DFT results

[transition-state theory on HSE06-D3(BJ)//r²SCAN+rVV10] amorphous SiO₂ with 4.1 OH per 100 Å² of surface, reaction O-H* + HfCp(NMe2)3 → O-Hf(C5H5)(NMe2)2* + HNMe2 (HfCp(NMe2)3 = (cyclopentadienyl)tris(dimethylamido)hafnium) at a full inhibitor layer of butyltrihydroxysilane (bound by Si(nBu)(OH)3 + H* → SiC4H11O2* + H2O; 2.8 per nm²), less one molecule per cell,, 1.45 nm² periodic slab, gas held at 10 Pa (remark: not checked against measurements; one patch of a glass that a learned potential made; the slab has a lower form; with estimated vibrations): log10 of the first-order rate constant for reaction of the adsorbed species, in s⁻¹, at 250 °C = 11.4